DFT results

crystal & symmetry & system & functional & result \\
\hline
3C-SiC & F-43m & K on C's site, charge +3 & r²SCAN & isotropic on-site force constant of K 6.2 eV/Å² \\
B1 MgO & - & substitutional potassium impurity at the magnesium site (KMg), net charge -1 e & HSE06 & isotropic on-site force constant of K 15.2 eV/Å² \\
wurtzite GaN & - & substitutional potassium impurity at the gallium site (KGa), net charge -2 e & HSE06 & minimum principal value of the onsite force-constant tensor Φ$_{ii}$ of the potassium atom 10.3 eV/Å²; on-site force constant of K along the intermediate principal axis 10.3 eV/Å²; on-site force constant of K along the stiffest direction 10.4 eV/Å² \\